## alpha-Si₃N₄, Se_N center, 6c Wyckoff site, 3 Si neighbors, mean distance 1.73 Å
DFT (r2SCAN) results
distance from the Se atom to its nearest neighbour, Si (charge +1): 2.16 Å
displacement of the Se atom from the lattice site (charge +1): 0.61 Å
distance from the Se atom to its nearest neighbour, Si (charge -1): 2.18 Å
displacement of the Se atom from the lattice site (charge -1): 0.49 Å
distance from the Se atom to its nearest neighbour, Si (charge -2): 2.27 Å
displacement of the Se atom from the lattice site (charge -2): 1.96 Å

## Si2ON2 (Cmc21), Se on O's site
hybrid DFT (HSE06) results
remark: this charge state isn't settled
distance from the Se atom to its nearest neighbour, Si (charge +1): 2.27 Å
displacement of the Se atom from the lattice site (charge +1): 0.94 Å
distance from the Se atom to its nearest neighbour, Si (charge 0): 2.20 Å
displacement of the Se atom from the lattice site (charge 0): 0.89 Å
distance from the Se atom to its nearest neighbour, Si (charge -2): 2.40 Å
displacement of the Se atom from the lattice site (charge -2): 1.74 Å